Computed values

Compound	Symmetry	Case	Theory	Result
cubic Fe2Al3Si	Fd-3m	Ga substitutional on Al (GaAl), substitution level 1/12	DFT-PBEsol	ΔE_sub 0.37 eV
(001) orthorhombic NbVMo3 surface	Cmcm	t_film = 6.6 Å	DFT-PBEsol	electron work function 4.73 eV